DFT results

At the GGA-PBEsol level, the (100) surface plane of AsLaORu (P4/nmm, no. 129) (8.2 Å thick film) shows a density of states within about 0.2 eV of the Fermi level of 0.481 states/eV per atom.
According to GGA-PBEsol, the (10-10) surface plane of Ni2Si (P-62m, no. 189) (5.5 Å thick film) has a surface energy of 2.4 J/m².
According to WC, the (110) surface plane of InNiTiZn (F-43m, no. 216) (8.7 Å thick film) has a surface energy of 1.5 J/m².
At the GGA-PBEsol level, rhombohedral CNi3 shows a density of states within about 0.4 eV of the Fermi level of 0.621 states/eV per atom.
According to DFT-LDA, indium at the tantalum position (In_Ta) in baddeleyite-type NOTa (1 in every 8 substituted) (remark: doubtful: the moment doesn't fit the electron count, so bands are partly filled on this k-mesh) has a net spin moment of the cell of 1.66 μB and a largest spin moment on one atom of 0.362 μB.
At the HSE level, the (10-10) surface plane of BiInSe2 (R-3m, no. 166) (11.0 Å thick film) (remark: doubtful: it includes the strain energy of another functional's geometry) shows a surface energy of 0.2 J/m².
According to rVV10, a free-standing 2D crystal of Mo2S7Se3W3 (Cm, no. 8) (2 monolayers) has an electron effective mass of 0.47 electron masses.
At the HSE level, hafnium at the niobium position (Hf_Nb) (site 1 of 2) in NbRh (P2/m, no. 10) (1 in every 12 substituted) (remark: doubtful: the cells may differ in a second way, such as a distortion that only some of them made, so their differences needn't come from the stated change) shows a density of states within about 0.4 eV of the Fermi level of 0.550 states/eV per atom.
According to GGA-PBEsol, a neutral copper vacancy (V_Cu) in Au10CaCu2 (P-1, no. 2) (26-atom supercell, elemental reference states) has a formation energy of 0.9 eV.
According to HSE06+D3(BJ), silicon at the gallium position (Si_Ga) in GaO8Pt3 (R-3m, no. 166) (1 in every 4 substituted) has a substitution energy of -4.2 eV.
At the r²SCAN+rVV10 level, NiSe (P-3m1, no. 164) shows a density of states within about 0.4 eV of the Fermi level of 0.824 states/eV per atom.
At the DFT-LDA level, the (010) surface of Hg2Zn3Te5 (Cm) (4.4 Å film) (remark: doubtful: it includes the strain energy of another functional's geometry) shows a surface energy of 0.3 J/m².
At the DFT-LDA level, the (100) surface of Pb3O4 (Pbam) (6.8 Å film) shows an ionization energy of 6.7 eV.
According to GGA-PBEsol, a neutral He interstitial in Rb2Mg3GeP4 (C222) (30-atom cell, from the pure elements) has a formation energy of 0.5 eV.
According to vdW-DF-C09, the (101) surface plane of scheelite CaO4W (9.5 Å thick film) has an ionization energy of 5.9 eV.
At the GGA-PBEsol level, Ti8V4PdAu3 (Cm) shows a formation energy of -0.3 eV per atom.
At the r²SCAN+SOC level, the (110) surface plane of Rh8Ti (I4/mmm, no. 139) (11.4 Å thick film) shows a density of states within about 0.2 eV of the Fermi level of 1.309 states/eV per atom.
At the r²SCAN level, the (010) surface plane of Co2Cr (Cmcm, no. 63) (6.4 Å thick film) (remark: doubtful) shows a density of states within about 0.2 eV of the Fermi level of 1.122 states/eV per atom, a spin polarisation near the Fermi level of -26.30 % and a largest spin moment on one atom of 1.910 μB.
According to rVV10, a sheet of ZnAs2F12 (P-1) (1 layer) has a formation energy of -2.1 eV per atom.
At the r²SCAN+rVV10+SOC level, hafnium at the copper position (Hf_Cu) in Ba2CuO3 (Immm, no. 71) (1 in every 5 substituted) (remark: doubtful: it includes the strain energy of another functional's geometry) shows a substitution energy of -4.7 eV.
At the GGA-PBEsol level, Al2B6Mg (P6/mmm, no. 191) (remark: without LO-TO splitting) shows a highest zone-center phonon of 954 cm⁻¹.
According to PET-OMat-S (machine-learned potential), Ge2MnSc2 (P4/mbm, no. 127) (remark: not the ground state) has a shear modulus (Hill average) of 64.83 GPa, a Young's modulus (Hill average) of 154.5 GPa, an elastic constant C11 of 150.7 GPa, an elastic constant C12 of 30.88 GPa, an elastic constant C13 of 60.61 GPa and an elastic constant C33 of 149.3 GPa.
According to HSE, the (100) surface plane of C2NbTa (P4/nmm, no. 129) (7.9 Å thick film) (remark: doubtful: it includes the strain energy of another functional's geometry) has a surface energy of 3.5 J/m².
At the GGA-PBEsol level, cadmium at the tin position (Cd_Sn) (site 1 of 3) in Fe5Sn7 (I4mm, no. 107) (1 in every 21 substituted) shows a density of states within about 0.4 eV of the Fermi level of 0.738 states/eV per atom, a spin polarisation near the Fermi level of -38.59 %, a net spin moment of the cell of 21.77 μB and a largest spin moment on one atom of 1.981 μB.